## ThCr2Si2-type LaNi2As2, +1.5% (001) biaxial strain, out-of-plane dimension fixed
r2SCAN meta-GGA results
nearest-neighbor distance averaged over all atoms: 2.555 Å
shortest Ni–neighbor distance in the first coordination shell: 2.374 Å
maximum first-shell Ni–neighbour separation r_max: 2.374 Å

## BaZn2AgGe (I4mm)
MS2 results
remark: doubtful: it includes the strain energy of another functional's geometry
heat of formation: -0.29 eV atom⁻¹

## MoPd3 (R-3m)
MACE-MPA-0 (machine-learned potential) results
atomic volume: 15.4 Å³ per atom

## InAl4P2Sb3 (R3m)
MGGAC results
directionally averaged hole effective mass (harmonic mean): 0.291 mₑ

## GeSn2Se2Te (P3m1)
PET-OMAD-S (machine-learned potential) results
C44: 31.20 GPa
Poisson's ratio (Voigt–Reuss–Hill average): 0.290
polycrystalline P-wave velocity: 3.305 km/s
polycrystalline shear wave velocity: 1.796 km/s
Debye characteristic temperature from elastic data: 200.6 K

## MgNi2Cu3 (P6/mmm)
DFT (PBEsol) results
B_0: 139 GPa

## Ta2Nb2GeSi (P4mm)
DFT (PBEsol) results
heat of formation: -0.40 eV atom⁻¹

## SrLa2S2H4 (I4/mmm)
SevenNet-0 (machine-learned potential) results
C44: 34.26 GPa
Poisson's ratio (Voigt–Reuss–Hill average): 0.279
polycrystalline P-wave velocity: 4.902 km/s
polycrystalline shear wave velocity: 2.716 km/s
Debye characteristic temperature from elastic data: 346.5 K

## Hg3Zn3Se4Te2 (Cm)
HSE06 hybrid DFT results
theoretical smallest valence-to-conduction band gap at the same k-point: 0.774 eV

## ZnY4Se7 (Cm)
mBEEF results
CBM effective mass: 0.60 mₑ

## Cs3PS3 (R3m), [1-100] axis strained uniaxially by -1.5%
DFT (PBEsol) results
atomic volume: 32.4 Å³ per atom

## Sn7C (Cm)
rVV10 results
theoretical bandgap: 0.00 eV

## YPt2Al (R-3m)
r2SCAN meta-GGA results
remark: doubtful
(ρλ)_c: 15.41 10⁻¹⁶ Ω m²

## Pb2CaMoO6 (C2/m)
SevenNet-0+D3(BJ) (machine-learned potential) results
remark: without LO-TO splitting
highest Γ-point phonon frequency: 720 cm⁻¹

## Sr2Ca4TeSe5 (C2), shear strain of +2.25% between the [100] and [010] directions
evGW0@r2SCAN results
theoretical smallest valence-to-conduction band gap at the same k-point: 4.320 eV

## CoPt3 (C2/m), ε_biax = +3.6% in the (001) plane
r2SCAN meta-GGA results
lowest zone-center optical phonon frequency (negative if imaginary): 74.33 cm⁻¹

## La2Se3 (R-3c)
AM05 results
heat of formation: -1.92 eV atom⁻¹
experiment: La2Se3 (I-43d): formation enthalpy = -223 kcal/mol (298 K)

## Sb3AlNAs3 (Cm), ε_biax = -3% in the (001) plane
HSE06 hybrid DFT results
theoretical bandgap: 0.00 eV

## Sr2SnO2SeS (Cm), -1% biaxial strain in the (100) plane
DFT (PBEsol) results
E_strain: 1.506 meV atom⁻¹
mean in-plane stress (negative in compression): -1.206 GPa

## MgTaN2 (I41/amd)
optB86b-vdW results
heat of formation: -1.32 eV atom⁻¹

## KMg4Sb3 (P4/mmm)
MGGAC results
directionally averaged hole effective mass (harmonic mean): 0.536 mₑ

## Ir4Mg4AlB (C2/m)
HSE06 hybrid DFT results
atomic volume: 15.6 Å³ per atom

## ScBiO4 (P2/c)
DFT-LDA results
CBM effective mass: 0.36 mₑ

## As3PS6 (Pm)
rVV10 results
heat of formation: -0.20 eV atom⁻¹